Y4Fe3O12 in P-1 was studied in r2SCAN+U (remark: the magnetic order is undecided), where its largest atomic moment equals 3.43 μB, its magnetisation equals 0.00 T and its lead of parallel spins over the best other order equals -7 meV per magnetic atom. Within rev-vdW-DF2, MgCl₂·H₂O in P2₁, no. 4 is found to have a net moment of 0.00 μB per atom. Within DFT-PBE, CoO₆SbSr₂ in R3̄, no. 148 (no spin) is found to have an energy of formation of -1.89 eV per atom. AlCa₉ in Cmcm, no. 63 was studied in DFT-PBE, where its net moment equals 0.00 μB per atom. AlB₂Li₂ in P6̄m2, no. 187 was studied in DFT-PBE, where its energy of formation equals -0.11 eV per atom. Within r2SCAN+rVV10, Rb2Cd2O3 in P21/c is found to have a density of 5.52 g/cm³, an energy above competing phases of 2 meV/atom and a cohesive energy of 3.14 eV/atom. Within DFT (r2SCAN), PtSc₄Si₄ in C2/m, no. 12 is found to have a net moment of 0.00 μB per atom. Within PBEsol+U+V, CoLi₃O₄ in Cmmm, no. 65 (element: Co) is found to have a mean U by linear response of 8.67 eV, a mean V to the ligands by linear response of 1.42 eV and a d share of the valence-band top by PBEsol+U+V of 1 %.